Calculated properties

* the gas-phase protolysis B(CH3)(NH2)2 + NH3 → B(NH2)3 + CH4: ωB97X-D3(BJ) ΔS_rxn at 298 K and 1 bar 3.2 J/(mol K), change in zero-point energy on reaction -4.2 kJ mol⁻¹
* gas-phase reaction YCp2Br → YCp2 + Br: PBE0-D3(BJ) (remark: not checked against measurements) entropy of reaction at 298 K and 1 bar 127 J/(mol K)
* gas-phase protolysis SiH(N(CH3)2)3 + N2H4 → SiH(N(CH3)2)2(NHNH2) + HN(CH3)2: ωB97X-D3(BJ) ΔS_rxn at 298 K and 1 bar 16.0 J/(mol K), change in zero-point energy on reaction 1.4 kJ mol⁻¹
* gas-phase ligand exchange between ReCl5 and SiH(CH3)3 to form ReHCl4 and SiCl(CH3)3: ωB97X-D3(BJ) ΔS_rxn at 298 K and 1 bar 17.5 J/(mol K), change in zero-point energy on reaction 0.0 kJ mol⁻¹
* gas-phase abstraction Mo(PhEt)2 + CH3 → Mo(cyclo[C(CH2CH2)CHCHCHCHCH])(PhEt) + CH4, PhEt: ethylbenzene: ωB97X-D3(BJ) ΔS_rxn at 298 K and 1 bar 5.6 J/(mol K), change in zero-point energy on reaction 0.7 kJ mol⁻¹
* gas-phase oxidative addition Rh(C2H4)Cp + H2S → RhH(C2H4)Cp(SH): ωB97X-D3(BJ) ΔS_rxn at 298 K and 1 bar -153.9 J/(mol K), change in zero-point energy on reaction 12.9 kJ mol⁻¹
* gas-phase ligand exchange between MoBr4 and SiCl4 to form MoBr3Cl and SiBrCl3: ωB97X-D3(BJ) ΔS_rxn at 298 K and 1 bar 26.6 J/(mol K), change in zero-point energy on reaction -0.3 kJ mol⁻¹
* the gas-phase reaction LaCp2(tBu) → LaCp2 + tBu: PBE0-D3(BJ) (remark: not checked against measurements) entropy of reaction at 298 K and 1 bar 219 J/(mol K)
* gas-phase ligand exchange between TiH3F and BH3 to form TiH4 and BH2F: ωB97X-D3(BJ) ΔS_rxn at 298 K and 1 bar 0.8 J/(mol K), change in zero-point energy on reaction -3.1 kJ mol⁻¹
* the gas-phase abstraction Pt(MeCp)(CH3)3 + Br → Pt(cyclo[C(CH2)CHCHCHCH])(CH3)3 + HBr: ωB97X-D3(BJ) ΔS_rxn at 298 K and 1 bar 25.3 J/(mol K), change in zero-point energy on reaction -19.4 kJ mol⁻¹
* gas-phase reaction Ir(iPr-amd)(CO)2 + NH3 → Ir(NH2)(CO)2 + HiPr-amd, iPr-amd: N,N'-diisopropylacetamidinato: PBE0-D3(BJ) (remark: not checked against measurements) entropy of reaction at 298 K and 1 bar 41 J/(mol K)
* gas-phase silylation Hf(N(CH3)2)3Cp + SiH4 → Hf(N(CH3)2)3(SiH3) + CpH: ωB97X-D3(BJ) ΔS_rxn at 298 K and 1 bar 44.0 J/(mol K), change in zero-point energy on reaction 3.5 kJ mol⁻¹
* homogeneous gas-phase protolytic reaction between AlHCl2 and H2 producing AlH2Cl and HCl: ωB97X-D3(BJ) ΔS_rxn at 298 K and 1 bar 20.9 J/(mol K), change in zero-point energy on reaction 3.5 kJ mol⁻¹
* homogeneous gas-phase protolytic reaction between BBr3 and H2O2 producing BBr2OOH and HBr: ωB97X-D3(BJ) ΔS_rxn at 298 K and 1 bar -6.2 J/(mol K), change in zero-point energy on reaction -7.7 kJ mol⁻¹
* gas-phase addition of N2H4 onto Mo((CH3)3CN)2(N(CH3)2)2, yielding the adduct Mo((CH3)3CNH)((CH3)3CN)(N(CH3)2)2(NH2NH): ωB97X-D3(BJ) ΔS_rxn at 298 K and 1 bar -206.4 J/(mol K), change in zero-point energy on reaction 8.8 kJ mol⁻¹
* gas-phase silylation reaction WO2Cl2 + Si2Cl6 → WO2(SiCl3)Cl + SiCl4: ωB97X-D3(BJ) ΔS_rxn at 298 K and 1 bar 4.1 J/(mol K), change in zero-point energy on reaction -0.5 kJ mol⁻¹
* gas-phase addition of CH3OH onto Mo((CH3)3CN)2(N(CH3)2)2, yielding the adduct Mo((CH3)3CNH)((CH3)3CN)(N(CH3)2)2(CH3O): ωB97X-D3(BJ) ΔS_rxn at 298 K and 1 bar -213.9 J/(mol K), change in zero-point energy on reaction 15.2 kJ mol⁻¹
* gas-phase reaction SnCp2 + H2O → SnCp(OH) + CpH: PBE0-D3(BJ) (remark: not checked against measurements) entropy of reaction at 298 K and 1 bar 16 J/(mol K)
* gas-phase oxidative insertion of Ir(Me-amd)(CO)2 into H2O to form IrH(Me-amd)(OH)(CO)2, Me-amd: N,N'-dimethylacetamidinate: ωB97X-D3(BJ) ΔS_rxn at 298 K and 1 bar -161.2 J/(mol K), change in zero-point energy on reaction 6.1 kJ mol⁻¹
* the gas-phase ligand exchange WH(CH3)5 + BH3 → WH2(CH3)4 + BH2CH3: ωB97X-D3(BJ) ΔS_rxn at 298 K and 1 bar 34.1 J/(mol K), change in zero-point energy on reaction 1.1 kJ mol⁻¹
* gas-phase reaction Ti(OMe)4 → Ti(OMe)3 + OMe: PBE0-D3(BJ) (remark: not checked against measurements) entropy of reaction at 298 K and 1 bar 180 J/(mol K)
* gas-phase reaction Ru(dmpd)2 + SiH(NH2)3 → RuH(dmpd) + Si(NH2)3(CH(C(CH2)(CH3))2), second reactant: a molecular model of a hydride on nitride; surface modeled: silicon nitride; dmpd: 2,4-dimethylpentadienyl: ωB97X-D3(BJ) ΔS_rxn at 298 K and 1 bar 55.9 J/(mol K), change in zero-point energy on reaction -10.7 kJ mol⁻¹
* the gas-phase protolysis TiF4 + PH3 → Ti(PH2)F3 + HF: ωB97X-D3(BJ) ΔS_rxn at 298 K and 1 bar 20.6 J/(mol K), change in zero-point energy on reaction -1.0 kJ mol⁻¹
* insertion reaction Nb(CH3)3Cl2 + SiCl2 → Nb(SiCl3)(CH3)3Cl in the gas phase: ωB97X-D3(BJ) ΔS_rxn at 298 K and 1 bar -183.0 J/(mol K), change in zero-point energy on reaction 6.8 kJ mol⁻¹